DFT results

crystal, symmetry, case, theory, remark, result
monoclinic HfO2, P21/c, "Ta on Hf's site next to interstitial H, net spin 0 μB at charge +2 and 1 μB at charge +1, in a metastable form at charge +1", HISS + one-dimensional multiphonon theory with HSE06 coupling, "one charge is never the lowest (negative U); the pair isn't bound at some charges; near or past the s-wave limit, so it only shows fast capture; such values missed their lab check badly, and real capture can be far faster", direct multiphonon capture cross-section at 300 K (electron capture at charge +2) 4.1e-14 cm²
zinc blende ZnSe, #216, "P substituting for Se (P_Se), net spin 0 μB at charge +1 and 1 μB at charge 0", HSE06 + one-dimensional multiphonon theory, "one vibration describes it poorly; from an extrapolated curve; such values missed their lab check badly, and real capture can be far faster", direct multiphonon capture cross-section at 300 K (hole capture at charge 0) 4.3e-20 cm²; direct multiphonon capture cross-section at 450 K (hole capture at charge 0) 5.3e-18 cm²; direct multiphonon capture coefficient at 300 K (hole capture at charge 0) 5.3e-13 cm³/s; activation energy of the capture cross-section near 300 K (hole capture at charge 0) 0.38 eV
C, Fd-3m, "Zn on C's site, net spin 3 μB at charge +1 and 2 μB at charge 0", r2SCAN + one-dimensional multiphonon theory with HSE06 coupling, "the spin is unsure; the carrier changes its orbital on the way; from an extrapolated curve; other routes probably dominate; such values missed their lab check badly, and real capture can be far faster", direct multiphonon capture cross-section at 300 K (hole capture at charge 0) 7.9e-17 cm²
wurtzite gallium nitride, #186, "As substituting for N complexed with interstitial N (As_N–N_i), net spin 1 μB at charge +2 and 0 μB at charge +1", DD-r2SCAN + one-dimensional multiphonon theory with HSE06 coupling, "it has rearranged away from the named sites; one charge is never the lowest (negative U); the pair isn't bound at some charges; other routes probably dominate; depends on where the coupling is taken; such values missed their lab check badly, and real capture can be far faster", direct multiphonon capture cross-section at 300 K (electron capture at charge +2) 7.8e-23 cm²
alpha-beryllium oxide, -, "B substituting for Be (B_Be), net spin 1 μB at charge -2 and 0 μB at charge -3, in a metastable form at charge -3", HISS + one-dimensional multiphonon theory with HSE06 coupling, "it has rearranged away from the named sites; one charge is never the lowest (negative U); the repulsion is overstated; depends on where the coupling is taken; such values missed their lab check badly, and real capture can be far faster", direct multiphonon capture cross-section at 300 K (electron capture at charge -2) 1.3e-20 cm²
alpha-quartz SiO2, P3221, "F on O's site next to interstitial H, net spin 1 μB at charge +1 and 0 μB at charge 0", HISS + one-dimensional multiphonon theory with HSE06 coupling, "one charge is never the lowest (negative U); one vibration describes it poorly; other routes probably dominate; such values missed their lab check badly, and real capture can be far faster", direct multiphonon capture cross-section at 300 K (electron capture at charge +1) 1.9e-23 cm²
ordered Hf0.5Zr0.5O2, #7, "La substituting for Zr complexed with an O monovacancy (La_Zr–V_O), on the O site with 1 Hf + 2 Zr neighbours at a mean 2.11 Å, net spin 0 μB at charge -1 and 1 μB at charge -2", HSE06 + one-dimensional multiphonon theory, "one charge is never the lowest (negative U); such values missed their lab check badly, and real capture can be far faster", direct multiphonon capture cross-section at 300 K (electron capture at charge -1) 7.9e-18 cm²; direct multiphonon capture cross-section at 150 K (electron capture at charge -1) 1.7e-18 cm²; direct multiphonon capture cross-section at 450 K (electron capture at charge -1) 1.6e-17 cm²; direct multiphonon capture coefficient at 300 K (electron capture at charge -1) 6.8e-11 cm³/s; activation energy of the capture cross-section near 300 K (electron capture at charge -1) 0.05 eV
2H-aluminum nitride, -, "Ir substituting for Al (Ir_Al), net spin 3 μB at charge -1 and 2 μB at charge -2", DD-r2SCAN + one-dimensional multiphonon theory with HSE06 coupling, "the carrier changes its orbital on the way; from an extrapolated curve; such values missed their lab check badly, and real capture can be far faster", direct multiphonon capture cross-section at 300 K (electron capture at charge -1) 5.3e-18 cm²
diamond cubic silicon, -, "substitutional Al complexed with O at an interstitial site (Al_Si–O_i), net spin 1 μB at charge 0 and 0 μB at charge -1", DD-r2SCAN + one-dimensional multiphonon theory with HSE06 coupling, "one charge is never the lowest (negative U); from an extrapolated curve; other routes probably dominate; such values missed their lab check badly, and real capture can be far faster", direct multiphonon capture cross-section at 300 K (electron capture at charge 0) 6.1e-20 cm²
zinc-blende GaAs, F-43m, "Ga on As's site next to a vacancy of As, net spin 1 μB at charge -2 and 0 μB at charge -3, in a metastable form at charge -2", r2SCAN + one-dimensional multiphonon theory with HSE06 coupling, "one charge is never the lowest (negative U); the same atoms are lower as another defect; such values missed their lab check badly, and real capture can be far faster", direct multiphonon capture cross-section at 300 K (electron capture at charge -2) 6.6e-19 cm²
monoclinic IGZO (InGaZnO4), #10, "N substituting for O complexed with Sn substituting for In (N_O–Sn_In), with its cations ordered, on the In site with 6 O neighbours at a mean 2.19 Å and the O site with 1 Ga + 3 In neighbours at a mean 2.15 Å, net spin 1 μB at charge +1 and 0 μB at charge 0", r2SCAN + one-dimensional multiphonon theory with HSE06 coupling, "the pair isn't bound at some charges; from an extrapolated curve; such values missed their lab check badly, and real capture can be far faster", direct multiphonon capture cross-section at 300 K (hole capture at charge 0) 3.8e-17 cm²
zinc blende ZnS, #216, "antisite S on the Zn sublattice (S_Zn), net spin 0 μB at charge +2 and 1 μB at charge +1", DD-r2SCAN + one-dimensional multiphonon theory with HSE06 coupling, "the spin is unsure; a lower electronic state was found; depends on where the coupling is taken; such values missed their lab check badly, and real capture can be far faster", direct multiphonon capture cross-section at 300 K (hole capture at charge +1) 3.4e-16 cm²
α-Al2O3, R-3c, "interstitial Ag, net spin 1 μB at charge +2 and 0 μB at charge +1", r2SCAN + one-dimensional multiphonon theory with HSE06 coupling, "the same atoms are lower as another defect; from an extrapolated curve; other routes probably dominate; depends on where the coupling is taken; such values missed their lab check badly, and real capture can be far faster", direct multiphonon capture cross-section at 300 K (hole capture at charge +1) 1.5e-21 cm²
rutile TiO2, P42/mnm, "Cu on Ti's site, net spin 1 μB at charge -2 and 0 μB at charge -3", HISS + one-dimensional multiphonon theory with HSE06 coupling, "the carrier changes its orbital on the way; depends on the cell's size; other routes probably dominate; such values missed their lab check badly, and real capture can be far faster", direct multiphonon capture cross-section at 300 K (electron capture at charge -2) 1.3e-17 cm²
wurtzite zinc oxide, #186, "Ga substituting for Zn complexed with a Zn monovacancy (Ga_Zn–V_Zn), net spin 1 μB at charge 0 and 0 μB at charge -1", HSE06 + one-dimensional multiphonon theory, "from an extrapolated curve; near or past the s-wave limit, so it only shows fast capture; depends on where the coupling is taken; such values missed their lab check badly, and real capture can be far faster", direct multiphonon capture cross-section at 300 K (hole capture at charge -1) 4.4e-13 cm²; direct multiphonon capture cross-section at 150 K (hole capture at charge -1) 7.4e-13 cm²; direct multiphonon capture cross-section at 450 K (hole capture at charge -1) 3.5e-13 cm²; direct multiphonon capture coefficient at 300 K (hole capture at charge -1) 3.9e-06 cm³/s; activation energy of the capture cross-section near 300 K (hole capture at charge -1) -0.02 eV
4H-SiC, P63mc, "vanadium (V, which isn't a vacancy) on Si's site next to a vacancy of C, on the hexagonal site of C and the hexagonal site of Si, net spin 0 μB at charge -1 and 1 μB at charge -2, in a metastable form at charge -2", DD-r2SCAN + one-dimensional multiphonon theory with HSE06 coupling, "from an extrapolated curve; such values missed their lab check badly, and real capture can be far faster", direct multiphonon capture cross-section at 300 K (electron capture at charge -1) 1.3e-17 cm²